Calculated properties

Crystal	Space group	System	Theory	Remark	Result
AgAl3As2Te2	P-4m2	+0.8% biaxial strain in the (100) plane	PBEsol+D3(BJ)	-	E_strained − E_unstrained 1.174 meV atom⁻¹; mean in-plane stress (negative in compression) 0.929 GPa
Mn₃AuN	Pm-3m, #221	-	HSE	not the ground state	volume 13.4 Å^3/atom
SrLaPd₆Au₄	Immm, #71	-	HISS	-	volume 19.7 Å^3/atom
Y3ScS4	Pm-3m	-	r²SCAN	-	average DOS within approximately ±0.4 eV of the Fermi level 0.478 states/eV per atom; isotropic shear modulus μ (Hill approximation) 49.27 GPa; Hill-averaged Young's modulus 127.1 GPa; highest Γ-point phonon frequency of the simulation cell 314.1 1/cm; alloy formation enthalpy from the Fm-3m parent compounds ScS and YS 24.97 meV atom⁻¹; Poisson's ratio (Hill) 0.290
BeZn₂HgTe₄	P-42m, #111	-	PET-OMat-S (machine-learned potential)	-	formation energy -0.34 eV atom⁻¹
Rh₂CuSi	Immm, #71	-	GGA-PBEsol	-	volume 12.3 Å^3/atom
NaGeAs	R3m, #160	-	PBEsol on HSE06 bands + spin-orbit coupling	-	electron mobility (directional average, 300 K) 249.9 cm²/(V s); mobility of electrons within the basal plane at T = 300 K 307.9 cm²/(V s); μ_e along c at 300 K 134.0 cm²/(V s); directionally averaged hole mobility at 300 K 64.65 cm²/(V s); out-of-plane (c-axis) hole mobility at 300 K 173.7 cm²/(V s)
CsAcTeSe	R3m, #160	-	HSE	-	calculated VBM–CBM gap 2.76 eV
Cs₂SiCl₄Br₂	I4/mmm, #139	-	HSE	-	ρ_calc 3.308 g/cm^3; mean nearest-neighbor separation 2.606 Å; cell length a 7.553 Å; c-axis lattice parameter 10.48 Å; ⟨d⟩ from the Si site to its 6 NNs 2.284 Å
Pt8Ag	I4/mmm	-	SevenNet-l3i5 (machine-learned potential)	-	volume 15.9 Å^3/atom
YAu₅	P4/mmm, #123	-	PET-OMAD-S (machine-learned potential)	-	formation energy -0.40 eV atom⁻¹
CaPtN	P42/mmc	-	GGA-PBEsol	-	volume 16.4 Å^3/atom